Computed values

CoFeO(BO3) warwickite / r²SCAN+U / principal EFG component Vzz at the B site 2.77 ×10²¹ V/m² / ηQ(B) 0.27 / B quadrupolar coupling magnitude 2.72 MHz / highest NQR transition frequency for B 1.38 MHz
Rh2NiGa [P4/mmm] / r2SCAN / principal EFG component Vzz at the Ga site 1.84 ×10²¹ V/m² / ηQ(Ga) 0.00 / Ga quadrupolar coupling magnitude 7.59 MHz / highest NQR transition frequency for Ga 3.80 MHz
cubic radium scandium osmium oxide (Ra2ScOsO6) [No. 225] / r2SCAN / principal EFG component Vzz at the O site 7.00 ×10²¹ V/m² / ηQ(O) 0.03 / O quadrupolar coupling magnitude 4.33 MHz / highest NQR transition frequency for O 1.30 MHz
double perovskite Cs2AgInF6 [No. 225] / r2SCAN / principal EFG component Vzz at the Cs site 0.00 ×10²¹ V/m² / principal EFG component Vzz at the Ag site 0.00 ×10²¹ V/m² / principal EFG component Vzz at the In site 0.00 ×10²¹ V/m² / principal EFG component Vzz at the F site 9.22 ×10²¹ V/m² / ηQ(F) 0.00
hexagonal Zr3Ru3SiP2 [No. 189] / r2SCAN / principal EFG component Vzz at the Zr site -4.59 ×10²¹ V/m² / ηQ(Zr) 0.38 / Zr quadrupolar coupling magnitude 19.5 MHz / highest NQR transition frequency for Zr 5.71 MHz / principal EFG component Vzz at the Ru site -3.87 ×10²¹ V/m² / ηQ(Ru) 0.43
orthorhombic lanthanum zirconium selenide (La2ZrSe5) [No. 62] / r²SCAN+rVV10 / principal EFG component Vzz at the La site 6.26 ×10²¹ V/m² / ηQ(La) 0.35 / La quadrupolar coupling magnitude 31.2 MHz / highest NQR transition frequency for La 6.59 MHz / principal EFG component Vzz at the Zr site 5.58 ×10²¹ V/m² / ηQ(Zr) 0.68
Ag2TeSe2S [Cmc21] / r²SCAN+rVV10 / principal EFG component Vzz at the S site 17.9 ×10²¹ V/m² / ηQ(S) 0.14 / S quadrupolar coupling magnitude 30.0 MHz / highest NQR transition frequency for S 15.1 MHz
Y2CuO4 [I4/mmm] / r²SCAN+U / principal EFG component Vzz at the Y site 2.91 ×10²¹ V/m² / ηQ(Y) 0.00 / principal EFG component Vzz at the Cu site -4.22 ×10²¹ V/m² / ηQ(Cu) 0.00 / Cu quadrupolar coupling magnitude 22.4 MHz / highest NQR transition frequency for Cu 11.2 MHz